Computed values

- Sc₁₂Co₆Al (Im3̄, #204), (2 1 1) facet: r²SCAN surface energy 1.56 J/m²
- Mg3Al2Se6 (R3), (11-23) surface: r²SCAN+rVV10 surface energy 0.56 J/m²
- Ca₂ZnGe₃ (P6₃/mmc, #194), (112̄8) facet: r²SCAN surface energy 0.79 J/m²
- Ti₃MnCo₄ (R3̄m, #166), (011̄8) facet: r²SCAN surface energy 2.47 J/m²